crystal; method; remark; result
I-4 Ni3P(100) on I4/mcm Ba3TiS5(001); r2SCAN+rVV10; this method failed a lab check: work of separation; work of separation 1.27 J/m²
P21212 Pd7Se4(100) on an Im-3m W(110) substrate, fit 2; r2SCAN+rVV10; -; "work of separation 3.87 J/m²; shortest distance across 2.56 Å; contact potential 0.137 eV"
Cmcm ZrSi2(010) on I4/mcm Nb5Si3(100); r2SCAN+rVV10; -; "work of separation 4.13 J/m²; shortest distance across 2.57 Å; contact potential 0.490 eV"
Ir(001) on LaOBr(001) (matlockite structure); r2SCAN+rVV10; this method failed a lab check: a work of adhesion's change between two substrates; "work of separation 0.720 J/m²; work of adhesion (at most twice the metal's surface energy) 0.717 J/m²; contact angle 143 degrees"
Fm-3m PbTe(100) on a Pmc21 ScAlN2(010) [wurtzite (10-10)] substrate; r2SCAN+rVV10; -; "work of separation 0.990 J/m²; shortest distance across 2.40 Å; interface dipole 1.37 eV"
P63/mmc InGaO3(10-12) on a Fm-3m PbTe(100) substrate; r2SCAN+rVV10; -; "work of separation 0.660 J/m²; shortest distance across 2.35 Å; interface dipole 0.774 eV"
Pm-3m TbZn(100) on a P4/nmm ZrSiS(001) substrate; r2SCAN+rVV10; -; "work of separation 2.30 J/m²; shortest distance across 2.80 Å; contact potential -1.67 eV"
P63mc PbI2(0001) on P4mm BaTiO3(210); r2SCAN+rVV10; -; "work of separation 0.331 J/m²; shortest distance across 2.89 Å; interface dipole 0.323 eV"
Im-3m Cs(100) on a Fm-3m SrS(100) substrate; r2SCAN+rVV10; this method failed a lab check: work of separation; work of separation 0.198 J/m²
P4/nmm LaOF(001) on Im-3 IrP3(100); r2SCAN+rVV10; -; "work of separation 0.560 J/m²; shortest distance across 1.73 Å; interface dipole 0.327 eV"
P-31m InSiTe3(0001) on Fd-3m Ge(111); r2SCAN+rVV10; -; "work of separation 0.647 J/m²; shortest distance across 3.39 Å; interface dipole -0.441 eV"
TiN(001)/CeO2(111) interface; r2SCAN+rVV10; this method failed a lab check: a work of adhesion's change between two substrates; "work of separation 1.52 J/m²; work of adhesion (at most twice the metal's surface energy) 1.52 J/m²; contact angle 98.4 degrees"
Im-3m Li(110) on a P6/mmm SrAg5(10-10) substrate, fit 4; r2SCAN+rVV10; -; "work of separation 1.60 J/m²; shortest distance across 2.43 Å; contact potential -0.934 eV"
Pa-3 MgTe2(110) on a R3m BaTiO3(11-20) substrate; r2SCAN+rVV10; -; "work of separation 0.982 J/m²; shortest distance across 1.94 Å; interface dipole 1.17 eV"
F-43m AlAs(110) on P42/mnm SnO2(100); r2SCAN+rVV10; -; "work of separation 1.35 J/m²; shortest distance across 1.76 Å; interface dipole -0.572 eV"
P6/mmm MgB2(10-11) on Pbam Ca2SnO4(111); r2SCAN+rVV10; this method failed a lab check: work of separation; work of separation 1.88 J/m²
P63/mmc Zr(0001) on a Fm-3m CaS(100) substrate; r2SCAN+rVV10; this method failed a lab check: work of separation; work of separation 1.17 J/m²
Pnma Sr3SiO(100) on a Pm-3m BaZrO3(110) substrate; r2SCAN+rVV10; -; "work of separation 0.671 J/m²; shortest distance across 2.44 Å; interface dipole -0.300 eV"
I4/mmm SrO2(001) on C2/c BiVO4(010); r2SCAN+rVV10; -; "work of separation 0.780 J/m²; shortest distance across 2.59 Å; interface dipole -0.709 eV"
P63/mmc V2AlC(0001) on Cmcm DyCl3(021); r2SCAN+rVV10; this method failed a lab check: work of separation; work of separation 1.08 J/m²
CoAl(110)/VN(001) interface; r2SCAN+rVV10; -; "work of separation 2.02 J/m²; work of adhesion (at most twice the metal's surface energy) 2.02 J/m²; contact angle 104 degrees; spacing 1.55 Å"
P-3m1 PtSe2(0001) on Pnnm Bi2O2S(110); r2SCAN+rVV10; this method failed a lab check: work of separation; work of separation 0.339 J/m²
Fm-3m Ba2MgWO6(111) on a P42/mnm SnO2(101) substrate, fit 2; r2SCAN+rVV10; -; "work of separation 1.30 J/m²; shortest distance across 2.01 Å; interface dipole -2.45 eV"
P2/c YTaO4(001) on a P4/mmm Ca3BN3(110) substrate; r2SCAN+rVV10; -; "work of separation 1.23 J/m²; shortest distance across 2.00 Å; interface dipole 1.82 eV"
AgMg(110)/N-ended Ta2N(0001) interface; r2SCAN+rVV10; -; "work of separation 1.85 J/m²; work of adhesion (at most twice the metal's surface energy) 1.85 J/m²; contact angle 45.5 degrees; spacing 1.74 Å"
P21/m Zn3Mo2O9(001) on I-42d CuGaSe2(101); r2SCAN+rVV10; -; "work of separation 0.528 J/m²; shortest distance across 1.90 Å; interface dipole -0.732 eV"
ZrTe3 in bilayer form; r2SCAN+rVV10; this method failed a lab check: work of separation; work of separation 0.376 J/m²
Pnma Ca2Sn(100) on P63mc AlN(10-10); r2SCAN+rVV10; -; "work of separation 1.68 J/m²; shortest distance across 2.37 Å; interface dipole -0.881 eV"
I4122 CdAs2(100) on a Pmc21 ScAlN2(010) [wurtzite (10-10)] substrate, fit 2; r2SCAN+rVV10; -; "work of separation 1.20 J/m²; shortest distance across 2.17 Å; interface dipole 1.46 eV"
Im-3m Nb(110) on a P-3m1 SrZn2As2(10-11) substrate, fit 3; r2SCAN+rVV10; this method failed a lab check: work of separation; work of separation 1.75 J/m²
Im-3m Li(110) on Cm ScAl3N4(010) [wurtzite (11-20)]; r2SCAN+rVV10; this method failed a lab check: work of separation; work of separation 1.42 J/m²
I4/m Nb5Se4(100) on a R-3c GaF3(10-14) substrate; r2SCAN+rVV10; this method failed a lab check: work of separation; work of separation 0.863 J/m²